Computed values

Calculations on HgCdOTe in P-4 (2:2 superlattice) with HSE06 yield a calculated E_gap of 0.0 eV.

With PBEsol+DMFT, we obtain for CrNbB3 in Amm2 (1:1 superlattice) a calculated E_gap of 0.0 eV.

Calculations on Ni3C in R-3c with r2SCAN+rVV10 yield a calculated E_gap of 0.0 eV.

Measurements on GeO2 (rutile, P42/mnm) find a band gap of 4.68 eV. Calculations on α-cristobalite GeO2 in P41212 with HSE06 yield a calculated E_gap of 5.6 eV.